Compound & Space group & System & Functional & Remark & Depth of empty surface states below the conduction band minimum [eV] & Direction-averaged surface stress (tensile positive) [N/m] \\
\hline
Zn₂La₂O₅ & Pnma & (001) facet, outermost layer 2 O, subsurface 2 O, O and Zn & DFT (r2SCAN) & - & 0.32 & -0.1 \\
β-MnB₄O₇ & - & (010) facet, outermost layer O, subsurface 2 B, Mn, 4 O and 2 O & r2SCAN+U & - & 1.44 & 1.6 \\
IrInSr₂O₆ double perovskite & - & (011) facet, outermost layer a half layer of In, subsurface O & DFT (r2SCAN) & - & 0.10 & 0.8 \\
RhInO₃ perovskite & - & (001) facet, outermost layer 2 O, subsurface O & DFT (r2SCAN) & - & 0.32 & 2.6 \\
β-CoB₄O₇ & - & (001) facet, outermost layer a half layer of O, subsurface a half layer of B, a half layer of O and CoB₂O₃ & r2SCAN+U & - & 0.25 & -1.1 \\
Ca4PdO6 & R-3c & (11-20) surface, ending in Ca2O2 over Ca & DFT (r2SCAN) & - & 0.12 & 0.5 \\
MnLiPO₄ & Cmcm & (011) facet, outermost layer Li, subsurface 4 O, P and 2 Mn & r2SCAN+U & - & 0.71 & 0.9 \\
Sm₂SCl₄ & C2/c & (110) facet, outermost layer Cl, subsurface SmCl₂ & DFT (r2SCAN) & 4f levels left out & 0.12 & 0.4 \\
Ga3BN4 & Cm & (010) surface, ending in Ga3BN4 over Ga3BN4 & DFT (r2SCAN) & - & 0.43 & -0.4 \\
AgAl5Se8 & P-42m & (101) surface, ending in Se over Se and 2 Al & r2SCAN+rVV10 & - & 0.17 & 0.5 \\
In₃Rb₂ & I4/mmm & (110) facet, outermost layer a half layer of Rb, subsurface In & DFT (r2SCAN) & - & 0.15 & 0.6 \\
SnGa₂MgN₄ & I-42m & (001) facet, outermost layer a half layer of Ga, subsurface 2 N & DFT (r2SCAN) & - & 0.15 & -2.2 \\
SnB₄S₇ & Pmn2₁ & (100) facet, outermost layer a half layer of SnS, subsurface BS₂ & DFT (r2SCAN) & - & 0.71 & 0.1 \\
IrBaSbO₆ & P312 & (0001) facet, outermost layer a half layer of Ba, subsurface 3 O & DFT (r2SCAN) & - & 0.13 & -0.7 \\
Pr₄NS₃Cl₃ & P6₃mc & (10-10) facet, outermost layer S, subsurface 2 Cl & DFT (r2SCAN) & 4f levels left out & 0.13 & 0.4 \\
hexagonal La₂O₃ & - & (10-10) facet, outermost layer a half layer of O, subsurface LaO & DFT (r2SCAN) & - & 0.76 & -0.3 \\
Sr2VO(PO4)2 & Cc & (010) surface, ending in 2 O over Sr and P & r2SCAN+U & - & 0.16 & 1.1 \\
RbVP2S7 & C2 & (10-1) surface, ending in P over S & r2SCAN+rVV10 & - & 0.22 & 0.0 \\
Mn₂BaO₃ & Immm & (011) facet, outermost layer a half layer of Ba, subsurface O & r2SCAN+U & - & 0.36 & 1.4 \\
rhombohedral CoZrF6 & R-3 & (01-12) surface, ending in half a plane of F over 2 F and CoZr & r2SCAN+U & - & 0.31 & 0.1 \\
Ca₃Si₂P₄ & P2₁/c & (100) facet, outermost layer Ca (out of CaSi), subsurface a half layer of P, Si, 2 Ca, Si (out of CaSi) and P & DFT (r2SCAN) & - & 0.81 & 0.1 \\
phase Egg (AlSiO₄H) & - & (001) facet, outermost layer O, subsurface SiH & DFT (r2SCAN) & - & 1.98 & 4.9 \\
NbGaCa₄O₈ & P2₁/c & (10-2) facet, outermost layer Ca, subsurface O & DFT (r2SCAN) & - & 0.77 & 0.3 \\
V₂O₅ & Pnma & (001) facet, outermost layer V, subsurface 2 O (out of VO₂), O, V (out of VO₂) and 2 O & r2SCAN+rVV10 & - & 0.14 & -0.7 \\
Ni₄ZnO₅ & Immm & (010) facet, outermost layer Ni4ZnO5, subsurface Ni4ZnO5 & r2SCAN+U & - & 0.31 & 3.7 \\
wurtzite GaN & P63mc & (11-20) surface, ending in GaN over GaN & DFT (r2SCAN) & - & 0.12 & -0.8 \\
Ba₅Si₂N₆ & P2₁2₁2₁ & (010) facet, outermost layer Ba, subsurface Ba, N and N & DFT (r2SCAN) & The ionisation energy lies outside the usual range, so it may be wrong & 1.68 & 1.1 \\
double perovskite NbTmBa₂O₆ & - & (111) facet, outermost layer a half layer of Tm, subsurface BaO₃ & DFT (r2SCAN) & 4f levels left out & 1.51 & 0.0 \\
CoY₂F₈ & C2/m & (111) facet, outermost layer 2 F, subsurface F & r2SCAN+U & - & 0.13 & 1.4 \\
hexagonal antiperovskite Ba3SbN & P63/mmc & (11-20) surface, ending in Ba over BaSbN & r2SCAN+rVV10 & - & 0.77 & -0.1 \\
Na2ZnS2 & Ibam & (110) surface, ending in Na over S & DFT (r2SCAN) & - & 0.31 & -0.4 \\
Ni2Ge(BO3)2 & R-3 & (0001) surface, ending in half a plane of Ge over BO3 & r2SCAN+U+rVV10 & - & 0.50 & 0.7 \\